Simulation summary

With GGA-PBEsol, we obtain for Ca2HfTiO6 [No. 87] (at a pressure of 6 GPa) (remark: doubtful) a m_h* (harmonic average over directions) of 0.702 m0.
With SCAN+rVV10, we obtain for C12H9NOS2 [No. 14] a m_h* (harmonic average over directions) of 1.904 m0.